DFT results

- C₄H₁₀N₂O₂ (Pnma), (100) plane strained biaxially by +1.6%, remaining dimensions unchanged: rVV10 directionally averaged hole effective mass (harmonic mean) 3.276 mₑ, E(ε) − E(0) 0.800 meV/atom, ⟨σ_∥⟩ (tension positive) 0.849 GPa
- MnAl₃ (P4₂/mnm), (001) plane strained biaxially by +1.6%, remaining dimensions unchanged: PBEsol+DMFT maximum long-time d-shell magnetic moment in the paramagnetic phase 0.850 μB, largest instantaneous d-shell magnetic moment 2.040 μB, mass enhancement m*/m 1.935
- Al₄Fe₂IrRh (P4/mmm), with the lattice vectors of Ti₄Fe₂IrRh: N12 D(E) averaged from about 0.2 eV below to about 0.2 eV above E_F 0.759 states/eV per atom, maximum site-projected spin moment 0.000 μB
- KPbTa₂O₆ (Fm3̄m), under uniaxial strain of +1% in the [110] direction: r²SCAN D(E) averaged from about 0.2 eV below to about 0.2 eV above E_F 0.241 states/eV per atom, E(ε) − E(0) 0.834 meV/atom, uniaxial stress (tension positive) 2.146 GPa
- Nb₃Mo₃PbGe (R3), under uniaxial strain of +3% in the [0001] direction: r²SCAN a-axis length 7.202 angstrom, unit-cell edge length c 9.190 angstrom, calculated density 10.21 g cm⁻³, average nearest-neighbor distance 2.595 angstrom, shortest Ge–X distance (X in the first shell) 2.837 angstrom, longest Ge bond length in the first coordination shell 2.909 angstrom
- RbKNaP (P6₃mc): PBEsol atomic volume 31.4 Å3/atom
- YSc₂Te₃ (P3̄m1): PBEsol formation energy -1.22 eV atom⁻¹
- C₄H₆As₁₀ (P2₁/c), under 2 GPa pressure: HSE06+D3(BJ) calculated band gap 0.24 eV
- WNi₇ (I4/mmm): vdW-DF-C09 atomic volume 11.0 Å3/atom
- NbW (P4/mmm): PBEsol atomic volume 16.4 Å3/atom
- La₄ZnPdN₄ (Cmmm): SevenNet-0 (machine-learned potential) K_0 100 GPa
- Ba₄Ga₃Si (Pmm2): r²SCAN atomic volume 34.6 Å3/atom
- FePdSe₄ (P2₁/c): r²SCAN formation energy -0.24 eV atom⁻¹
- PdPtB (P2/m): HSE06 D(E) averaged from about 0.2 eV below to about 0.2 eV above E_F 0.200 states/eV per atom
- CdFeIr₂ (Fm3̄m): PET-OMat-S (machine-learned potential) formation energy 0.25 eV atom⁻¹
- Cd₈SeTe₇ (Pmm2), with the lattice vectors of Hg₈SeTe₇: HSE06 calculated minimum vertical band gap 1.341 eV
- CaSc₂O₄ (Pnma), under uniaxial strain of +1.5% in the [010] direction: PBE0 calculated band gap 5.96 eV
- KCuF₆ (R3̄): PBEsol+U (remark: doubtful) directionally averaged hole effective mass (harmonic mean) 6.979 mₑ
- Ti3Mo5 (P4/mmm), -2.4% biaxial strain in the (110) plane: r²SCAN D(E) averaged from about 0.2 eV below to about 0.2 eV above E_F 1.011 states/eV per atom, E(ε) − E(0) 13.70 meV/atom, ⟨σ_∥⟩ (tension positive) -6.093 GPa
- CuPN₂ (I4̄2d), under uniaxial strain of -2.4% in the [001] direction: mBJ optical transition energy (median) 9.127 eV
- TiNi₂Au (P4/mmm): r²SCAN elastic stiffness constant C13 173.4 GPa, elastic stiffness constant C33 242.6 GPa, elastic stiffness constant C44 106.4 GPa, Poisson's ratio (Hill) 0.352, polycrystalline longitudinal sound velocity 4.985 km/s, transverse sound velocity v_t of the polycrystalline aggregate 2.381 km/s
- Ga₂S₂Te (I4₁md), (110) plane strained biaxially by -3%, remaining dimensions unchanged: EV93 calculated minimum vertical band gap 2.454 eV
- BaCuF6 (R-3m): MS-PBEl (remark: doubtful: it includes the strain energy of another functional's geometry) formation energy -2.12 eV atom⁻¹
- CsSrBi (P4/nmm): PET-OMat-S (machine-learned potential) G_VRH 6.38 GPa, E_Hill 16.41 GPa, elastic stiffness constant C11 24.82 GPa, elastic stiffness constant C12 4.36 GPa, elastic stiffness constant C13 8.78 GPa, elastic stiffness constant C33 21.26 GPa
- MnGaGe (P4/nmm), (001)-plane biaxial strain: +1.2%: CHGNet 0.3.0 (machine-learned potential) (remark: doubtful: it relaxed to a cell whose proportions differ from the given one's by over 8%) E(ε) − E(0) 1.404 meV/atom, ⟨σ_∥⟩ (tension positive) 1.100 GPa
- NiPdIn₂ (Pmm2), (001)-plane biaxial strain: +0.5%: HSE06 atomic volume 16.4 Å3/atom
- Ca2HfBiO6 (R3), +1% uniaxial strain along [1-100]: PBEsol D(E) averaged from about 0.2 eV below to about 0.2 eV above E_F 0.377 states/eV per atom, E(ε) − E(0) 0.674 meV/atom, uniaxial stress (tension positive) 1.669 GPa
- CaMnSb₂ (P4/nmm): Hartree-Fock maximum site-projected spin moment 4.721 μB
- Si₂H₇NS (Cc), (001) plane strained biaxially by +1.5%, remaining dimensions unchanged: HSE06 calculated band gap 4.04 eV
- Na₂ScRuO₆ (I4/mmm): PBEsol calculated band gap 0.00 eV
- FeSnPb (Ima2): PBEsol formation energy 0.15 eV atom⁻¹
- HfZrPt₂Pd₄ (P4/mmm): vdW-DF3-opt2 (remark: doubtful: the average over energy may be far from the value at the Fermi level itself, and can even change the other way) D(E) averaged from about 0.2 eV below to about 0.2 eV above E_F 0.299 states/eV per atom